Calculated properties

ordered Hf0.25Zr0.75Pb2 (No. 8) was studied in PBEsol, where its density of electronic states g(E) within roughly 0.4 eV on either side of the Fermi level equals 0.446 states/eV per atom, its highest phonon frequency at q = 0 for the cell used in the calculation equals 158.8 cm-1 and its enthalpy of mixing ΔH_mix from the Cmcm end members ZrPb2 and HfPb2 equals 0.140 meV/atom.
Within PBEsol, CuAu2SbS4 (No. 121) is found to have a density of electronic states g(E) within roughly 0.2 eV on either side of the Fermi level of 0.465 states/eV per atom, a Hill shear modulus of 10.18 GPa, a Young's modulus (Voigt–Reuss–Hill average) of 29.26 GPa, a stiffness matrix element C11 of 88.20 GPa, a stiffness matrix element C12 of 70.71 GPa and a stiffness matrix element C13 of 74.37 GPa.
Within HSE06, Sn2AlMgBa (No. 119) (+1.5% shear deformation between [001] and [100]) is found to have a density of electronic states g(E) within roughly 0.2 eV on either side of the Fermi level of 0.387 states/eV per atom, a strain energy per atom of 0.390 meV/atom and a tangential stress of 0.284 GPa.
Within r2SCAN, GaIr2Ti (No. 139) is found to have a density of electronic states g(E) within roughly 0.2 eV on either side of the Fermi level of 0.238 states/eV per atom, a mean magnitude of the group velocity on the Fermi surface of 7.728 10⁵ m/s, a ħω_p (directional average) of 5.217 eV, an unscreened plasma energy in the basal plane of 2.185 eV, an unscreened plasma frequency along c of 8.491 eV and a product of resistivity and electron mean free path, averaged over directions of 14.43 10⁻¹⁶ Ω m².
Within TASK, hafnium disulfide (HfS2) (No. 166) is found to have a calculated smallest direct gap of 2.917 eV.
KNaTl2I4 (P2/m) (+3% uniaxial strain along [100]) was studied in LDA, where its volume per atom equals 38.0 Å^3/atom.
In7N3Sb4 (R3) was studied in PET-OMAD-S (machine-learned potential), where its volume per atom equals 24.2 Å^3/atom.
BaZn2GeAl (No. 107) was studied in SevenNet-0 (machine-learned potential) (remark: doubtful: it relaxed to a cell whose proportions differ from the given one's by over 8%), where its bulk elastic modulus equals 43 GPa.